1. the reaction Mo(C6H6)(CO)* → Mo(C6H6)* + CO* on Mo(110) precovered with 8.0 O per nm², 1.12 nm² cell: rev-vdW-DF2 (remark: this method missed its lab check on clean surfaces' barriers; the layer rearranges into a higher form than its reference, and a lower one may exist; the barrier may be too high, as the path starts above the reactants' lowest state) activation barrier from the adsorbed reactant 1.09 eV
2. CH2C(C)CH2O(ads) → CH2C(C)CHO(ads) + H(ads) on the Ru(10-15) surface: RPBE//rev-vdW-DF2 activation barrier from the adsorbed reactant 0.98 eV